{"formula": "YRhGe", "sg": "Pnma", "case": "(201) face", "xc": "DFT-r2SCAN", "E_vac − EF [eV]": 3.58}
{"formula": "Cs2BeTiO4", "sg": "F-43m", "xc": "DFT-r2SCAN", "r2SCAN electronic dielectric constant": 3.54}
{"formula": "Ni4Al3Si5", "sg": "P-43m", "xc": "DFT-r2SCAN", "formation energy per atom [eV per atom]": -0.51}
{"formula": "LiScRu4Sb2", "sg": "R-3m", "xc": "DFT-r2SCAN", "total magnetic moment per atom [Bohr magnetons per atom]": 0.00}
{"formula": "Ru5Ir3B4", "sg": "P-6m2", "xc": "DFT-r2SCAN", "V/N [Å3/atom]": 11.4}
{"formula": "La3CuGeSe7", "sg": "P63", "case": "(10-10) face, alternative slab cut", "xc": "DFT-r2SCAN", "E_surf [J/m2]": 0.63}
{"formula": "Y4Sn2C", "sg": "I4/mmm", "xc": "DFT-r2SCAN", "formation energy per atom [eV per atom]": -0.83}
{"formula": "CaB2C2", "sg": "I4/mcm", "xc": "DFT-HSE06", "calculated Eg [eV]": 0.98}
{"formula": "CaP2O4F4", "sg": "C2/c", "xc": "DFT-r2SCAN", "mass per unit volume [g cm⁻³]": 2.55, "energy above the convex hull of competing phases [meV atom⁻¹]": -36, "crystal binding energy relative to isolated atoms [eV per atom]": 5.09}
{"formula": "MoS2 incorporating 10% WS2 and 10^19.3 tantalum atoms per cm³, grown at 1100 °C with anion share 0.75 under a hydrogen pressure of 10^−2 bar and subsequently heat-treated at 500 °C", "xc": "r2SCAN", "remark": "hydrogen from H2 or its compound with the anion, whichever gives it the lower chemical potential", "log10 hole carrier concentration (cm-3)": 18.77, "acceptor ionization energy [eV]": 0.0992, "log10 of the solubility limit in cm⁻³": 20.86, "chemical potential excess over saturation [eV]": -0.979}
{"formula": "LuRh6SiP3", "sg": "P-6m2", "xc": "DFT-r2SCAN", "total magnetic moment per atom [Bohr magnetons per atom]": 0.00}
{"formula": "MgAu9", "sg": "P2/m", "case": "(110) face", "xc": "DFT-r2SCAN", "E_surf [J/m2]": 0.89}